DFT results

AlIn3O6 [R3] by DFT (PBE) => lattice constant a 5.381 Å, lattice constant c 14.23 Å
NaSbSSe (11-20) surface [R3m], film thickness 8.1 Å by HSE06@PBE => calculated smallest direct gap 2.254 eV